First-principles data

r²SCAN predicts that substitutional Al at the Ti site of the Σ5 (210)[001] CSL symmetric tilt boundary in rock-salt TiN (Ti substitutional site, 1.0 Å off the boundary plane, 1 solute/0.80 nm²) (remark: not checked against measurements) has a segregation energy from a substitutional site in bulk TiN (negative if bound) of -0.04 eV.